{"formula": "amorphous oxide with a metal composition of In:Ga:Zn = 5:1:3", "case": "In atom (bonded to 6 O; 3.95 Å from the defect) at an O vacancy holding two H (charge 0; as two H on metals; the missing O was bonded to 2 In and 1 Zn; nearest metals In at 2.1 Å, In at 2.1 Å, Zn at 2.2 Å, In at 3.2 Å and Zn at 3.2 Å)", "xc": "HSE06 on r²SCAN geometries", "remark": "such values missed their lab check, which had only other elements; a learned potential made the glass", "¹¹⁵In C_Q [MHz]": 157}